hexagonal Rh₃Si₂Sr (#191) by r2SCAN meta-GGA => reflectance (450 nm) 51 %, reflectance (550 nm) 62 %, reflectance (633 nm) 61 %, reflectance (650 nm) 62 %